1. LiTlO (R3̄m): r²SCAN+rVV10 formation energy -1.32 eV per atom
2. KTP-type KGeO(PO₄): DD-r²SCANH with spin-orbit coupling excess of the least direct gap over the band gap by DD-r2SCANH 0.00 eV
3. Gd₂Mg₁₅ (R3̄m): DFT (PBE) largest atomic moment 7.15 μB, magnetisation 0.00 T, size of the spin polarisation at Fermi level 0.0 %, lead of parallel spins over the best other order -11 meV per magnetic atom
4. Cs₂Hg₃Sn₂ (P4̄3m): DFT (r2SCAN) density 6.21 g/cm³, cohesive energy 1.51 eV/atom, states at Fermi level 0.095 per eV per atom